Compound, Space group, Theory, Result
NaPb2MnBr8, P2/m, r2SCAN+U+rVV10, Mn spin moment magnitude (with SOC) 4.38 Bohr magnetons; total spin magnetic moment with spin-orbit coupling 4.09 μB per formula unit
Cs2PdNp3O12, R-3m, r2SCAN, Np spin moment magnitude (with SOC) 0.92 Bohr magnetons